Compound & Symmetry & System & Theory & Remark & Result \\
\hline
layered perovskite Sr$_{2}$IrO$_{4}$ & - & dilute B incorporated on the O sublattice & r2SCAN & - & heat of solution at saturation 6.22 eV; change of volume 5.4 Å³ per solute atom \\
Ga$_{4}$TiO$_{8}$ & C2/m, no. 12 & Ga self-interstitial, at the chemical potential limit most favorable to the defect & r²SCAN with HSE06 band edges & further charges may be stable & formation energy with Fermi level at valence band top (charge +3) -8.00 eV; formation energy with Fermi level at valence band top (charge +2) -4.67 eV; formation energy with Fermi level at valence band top (charge +1) -1.68 eV \\
Ti5Sn3 & P63/mcm & Sn and Ti on each other's sites, charge: 0 & r2SCAN & ends as another defect, in which an exchanged atom lies far from the site that it was given & energy to exchange two nearby atoms 2.22 eV \\
NpRh$_{2}$Ge$_{2}$ & I4/mmm, no. 139 & (1 0 3)-oriented surface, top layer Rh, then Ge & r2SCAN & - & moment within spheres of topmost atoms (Np) 3.76 μB \\